Calculated properties

formula; space group; system; theory; remark; result
zincite (ZnO); -; V_Zn-Al_Zn pair, charge 0, spin 1/2, about C1 symmetry, nucleus: Al with 4 O at 1.73 to 1.80 Å, part of the defect, 5.26 Å from the atom with the most spin; r2SCAN on HSE06 geometries; the isotropic part lacks core polarization; "²⁷Al isotropic hyperfine coupling constant -0.31 MHz; ²⁷Al dipolar hyperfine coupling b (A∥ = a_iso + 2b) 0.10 MHz"
amorphous SiO2 film surface with an areal OH density of 4.1/nm²; -; "reaction O-H* + HfCl4 → O-HfCl3* + HCl at a full inhibitor layer of butylphosphonic acid (bound by BuPO3H2 + OH* → PC4H10O3* + H2O; 3.4 per nm²), 1.45 nm² periodic slab model"; ωB97M-V//r2SCAN+rVV10; "not checked against measurements; an unconfirmed saddle; one patch of a glass that a learned potential made; the slab has a lower form"; "apparent barrier (transition state vs. separated reactants) 0.23 eV; activation barrier from the adsorbed state 2.47 eV; change in transition-state energy due to the inhibitor (inhibited − uninhibited, most favorable site on each) 0.95 eV"
a-In-Zn-O (cation ratio In:Zn = 2:1); -; "In atom (with a share of the trapped electrons; neighbours O at 2.21, 2.22, 2.25 and 2.36 Å; nearest metal Zn at 2.72 Å; 1.84 Å from the defect) at an O vacancy holding one H (charge -1; as H on metal; the missing O was bonded to 3 In and 1 Zn; nearest metals Zn at 1.8 Å, In at 1.8 Å, In at 2.2 Å, Zn at 2.9 Å and In at 3.2 Å)"; r²SCAN; "such values missed their lab check, which had only other elements; a learned potential made the glass; it may ionize in a larger cell; metals trap two of the electrons, and in HSE06 such forms are almost never as stable as charge +1"; "¹¹⁵In NMR quadrupolar coupling parameter C_Q -321 MHz; electric field gradient asymmetry parameter 0.85"
titanium silicide (TiSi); Pnma; interstitial O (O_i) diffusion, in the direction of most rapid transport, [010]; PBEsol + harmonic transition-state theory on rescaled r2SCAN geometries and vibrations; "not checked against measurements; most of the impurity would be trapped at vacancies, so a measured diffusivity would be lower"; "common logarithm of the diffusion constant in m² s⁻¹ at 100 °C -17.2; common logarithm of the diffusion constant in m² s⁻¹ at 400 °C -12.5; common logarithm of the diffusion constant in m² s⁻¹ at 800 °C -10.4; activation energy for diffusion from the Arrhenius slope at 400 °C 0.77 eV; log10 D0 (D0 in m²/s, T = 400 °C) -6.7"
Gd-doped layered hexagonal GaN (8.33% of cation sites, layers held flat); -; in-plane lattice fixed to that of wurtzite (0001) at +3% biaxial strain, one Ga44Gd4N48 special quasirandom structure; LDA; not checked against measurements; "lattice constant a 3.305 Å; c lattice parameter 4.769 Å"
ZnEt2 adsorbed on bare Si0.5Ge0.5(100), with buckled dimers (p(2×2)); -; undissociated, 0.82 molecules/nm²; HSE06-D3//r2SCAN+rVV10; "the same calculation in r2SCAN+rVV10 missed its lab check; one random arrangement of the alloy; at best metastable, as a reacted form is lower in r2SCAN+rVV10"; Ead (negative values indicate attraction to the surface) -0.95 eV
amorphous form of Ga2O3; -; "Ga atom (bonded to 4 O; 2.90 Å from the defect) at an O vacancy holding two H (charge +2; as one H on metal and a hydroxyl; the missing O was bonded to 3 Ga; nearest metals Ga at 1.8 Å, Ga at 1.9 Å, Ga at 2.2 Å, Ga at 2.8 Å and Ga at 2.9 Å)"; HSE06 on r2SCAN geometries; "such values missed their lab check; a learned potential made the glass"; ⁷¹Ga quadrupole coupling C_Q (eQV_zz/h) 27.5 MHz
the gas-phase dissociative ionization e⁻ + GeH4 → GeH3 + H⁺ + 2 e⁻; -; -; r2SCAN-D4//ωB97X-D3(BJ); not checked against measurements; thermodynamic threshold energy at 0 K 17.08 eV
amorphous form of InGaZnO4; -; "O atom (neighbours Ga at 1.89 Å (which has 4 O), In at 2.05 Å (5 O), In at 2.22 Å (5 O); 1.94 Å from the defect) at an O vacancy holding one H (charge -1; as H on metal; the missing O was bonded to 2 In and 1 Ga; nearest metals Ga at 2.1 Å, Ga at 2.3 Å, In at 2.6 Å, In at 2.8 Å and In at 3.5 Å)"; r²SCAN; "such values missed their lab check; a learned potential made the glass; it may ionize in a larger cell; metals trap two of the electrons, and in HSE06 such forms are almost never as stable as charge +1"; "¹⁷O QCC (C_Q) 4.83 MHz; electric field gradient asymmetry parameter 0.31"
zinc blende GaSb; -; Mn_Ga; DD-RSH-CAM; this method missed its lab check; "maximum stable charge state, q_max 0.00 e; lowest stable defect charge state -1 e"
Cu; Fm-3m; substitutional Pb on the Cu site at the (111) extrinsic stacking fault; PBEsol on r2SCAN geometries; not checked against measurements; ΔE_seg (site adjacent to the fault plane, nearest position, negative = segregation favored) -0.098 eV
gas-phase reaction Ca(OEt)2 → Ca(OH)(OEt) + C2H4; -; -; r2SCAN-D4//PBE0-D3(BJ); not checked against measurements; ΔH^‡(298 K), single step 254.7 kJ mol⁻¹
a-InGaZnO (In:Ga:Zn = 2:1:1); -; "In atom (bonded to 6 O; 3.98 Å from the defect) at interstitial H (charge +1; as a hydroxyl; nearest metals Zn at 2.3 Å, Ga at 2.4 Å, Zn at 2.9 Å, Zn at 3.0 Å and In at 3.0 Å)"; r²SCAN; "such values missed their lab check, which had only other elements; a learned potential made the glass; the structure isn't a minimum in HSE06"; "¹¹⁵In NMR quadrupolar coupling parameter C_Q -181 MHz; electric field gradient asymmetry parameter 0.63"
gas-phase InH2(OH) fragmentation yielding InH2 and OH; -; -; PBE0-D3(BJ)//ωB97X-D3(BJ); not checked against measurements; bond dissociation energy (BDE) at 0 K 3.78 eV
the reaction HCO* → CH* + O* on Ni/Si-terminated NiSi(010) (axes b < a < c); -; -; harmonic transition-state theory on rev-vdW-DF2; this method missed its lab check on barriers; "log10(k1/s⁻¹), forward step, T = 200 °C 2.9; log10(k1/s⁻¹), forward step, T = 300 °C 4.8; log10(k1/s⁻¹), forward step, T = 400 °C 6.1; log10 of the reverse rate constant in s⁻¹ at 300 °C, per site at unit coverages -5.2"
Br–Pb pair (neutral atoms, isolated); -; zero of energy at infinitely separated atoms, lowest electronic state obtained; scalar-relativistic CCSD(T); "not checked against measurements; lacks spin-orbit coupling, which matters here"; "interatomic potential at 1.1 Å 164.1 eV; interatomic potential at 1.2 Å 107.5 eV; interatomic potential at 1.3 Å 71.30 eV; interatomic potential at 1.4 Å 47.38 eV; interatomic potential at 1.5 Å 31.20 eV; interatomic potential at 1.6 Å 20.09 eV"
the aqueous cleavage of the Sn-O bond of Sn(CH3)(OH)2-OSn(OH)2CH3 (a cluster model of a tin-oxo resist) by water; -; 3 further explicit waters, in pure water, hydrolysis; LC-ωPBE-D3(BJ)/SMD//B3LYP-D4; "this method missed its lab check; includes the metal's uptake of water; the metal may hold too few waters; forms with a further bridge, which can be much lower, were left out"; "free energy of the pre-reaction complex with respect to the isolated reactants at 25 °C 4.1 kJ mol⁻¹; ΔGTS relative to the free reactants for Sn–O bond scission at 25 °C 20.5 kJ mol⁻¹; Gibbs free energy change from the separated reactants to the product complex at 25 °C 11.2 kJ mol⁻¹"
baddeleyite (ZrO2); -; Sn_Zr, q = +1, S = 1/2, approximately C1 symmetry; HSE; -; "sum of O atomic spin populations 1.04 electrons; sum of Sn atomic spin populations -0.01 electrons; sum of Zr atomic spin populations -0.03 electrons"
a-InGaZnO (In:Ga:Zn = 1:1:2); -; mean spectrum of 8 random O atoms, defect-free, melt-quenched sample 1, broadened by 1 eV, energy scale aligned to the experimental peak of ZnO; r2SCAN with a full core hole; "not checked against measurements; a learned potential made the glass"; O K-edge XAS cross section at the maximum of the sole peak 0.92 Mb
amorphous In-Ga-Zn oxide (In:Ga:Zn = 3:1:1); -; O atom (bonded to 3 In and 1 Ga at 1.88 to 2.38 Å), defect-free, quenched sample 4; LAK on r2SCAN geometries; "such values missed their lab check; a learned potential made the glass"; ¹⁷O QCC (C_Q) -3.19 MHz
Si3Ge (P-4m2) with As on 1.56% of the Ge sites (1.9×10²⁰ cm⁻³); -; ordered alloy, periodic array of neutral dopants, at the undoped r2SCAN lattice, no spin-orbit coupling; r²SCAN; not checked against measurements; electron–dopant scattering potential (rms matrix element × cell volume) for states 0.40 Å⁻¹ apart and 0.20 eV from the band edge 60 eV Å³
dissociation step *Zn(C2H5)2 → *Zn(C2H5) + *C2H5 on F/Mo(110) with 10.7 F atoms per nm² already on the surface; -; periodic surface cell of 1.12 square nanometres; rev-vdW-DF2; "this method missed its lab check on clean surfaces' barriers; the layer rearranges into a higher form than its reference, and a lower one may exist; an adsorbed state may be short-lived; the layer has a lower arrangement that the search missed; no saddle, as the path falls straight to the products"; activation energy along the proposed path, from the adsorbed reactant 0.15 eV
molybdenum nickel phosphide (MoNiP8); P-31c; cell and coordinates from the r²SCAN meta-GGA; r2SCAN with spin–orbit coupling; -; "product of bulk resistivity and electron mean free path for current along a, with constant mean free path 103 ×10⁻¹⁶ Ω m²; (ρ₀λ)_c, constant mean free path 60.0 ×10⁻¹⁶ Ω m²; resistivity scaling figure of merit ρλ (constant-λ approximation, from orientation-averaged σ) 83.0 ×10⁻¹⁶ Ω m²"
reaction Ru(cymene)(chd)* + O* → Ru(chd)* + cyclo[C(CH(CH3)2)CH(O)CHC(CH3)CHCH]* on Ru(0001); -; chd: 1,3-cyclohexadiene, cymene: p-cymene; rev-vdW-DF2; "this method missed its lab check; only an estimate, as no saddle converged"; E_act vs. separately adsorbed reactants 1.58 eV